First-principles data

Formula & Case & Method & Remark & Result \\
\hline
the reaction IrCl3* → IrCl2* + Cl* on Ir(111) precovered with 7.8 CH3 per nm² & 1.03 nm² cell & rev-vdW-DF2 & - & Ir-Cl separation at the saddle point for the dissociating bond 2.81 Å; absolute value of the transition-state imaginary frequency, frozen slab 77 1/cm; net adsorbate charge at the transition state from Bader analysis -0.62 e; ZPE correction to the forward barrier -0.03 eV \\
Co diffusion along the Σ27 (115)[1-10] symmetric tilt grain boundary in fcc Cu & - & RPBE & the same calculation in r2SCAN missed its lab check & solute segregation energy from the preferred site in bulk copper (negative for binding) 0.03 eV \\
amorphous mixed oxide of indium, gallium and zinc in the atomic proportions 10:1:1 & O atom (neighbours Zn at 1.86 Å (which has 4 O), In at 2.08 Å (6 O), In at 2.14 Å (4 O); 2.7 Å from the defect) at an O vacancy (charge 0; the missing O was bonded to 2 In, 1 Ga and 1 Zn; nearest metals In at 1.4 Å, Ga at 1.7 Å, In at 2.5 Å, Zn at 2.6 Å and In at 3.5 Å), 1 eV broadening applied, energy calibrant: measured ZnO peak & LAK with a full core hole on r²SCAN geometries & such values missed their lab check; a learned potential made the glass & photon energy at which the O K-edge absorption cross section first reaches 0.25 Mb 531.37 eV; centre of gravity of the oxygen K-edge X-ray absorption spectrum over 528–548 eV 538.43 eV; O K-edge XAS peak position (1st of 2 peaks) 533.0 eV; O K-edge absorption peak energy (2nd of 2 peaks) 535.1 eV \\
bare monoclinic HfO2(001) & F atom (in C4F4; bonded to C; F-C 1.30 Å) of reacted hexafluorobutadiene (split into C4F4 (on Hf and O) and 2 × F (on Hf)), coverage 0.95 per nm² & HSE06 ΔSCF on r²SCAN+rVV10 geometries & not checked against measurements; the surface is metastable, as it has a lower form; other products may be lower & ΔBE F 1s vs. gaseous C$_{4}$F$_{6}$ reference (F bonded to C, r(F–C) 1.31 Å) -0.71 eV \\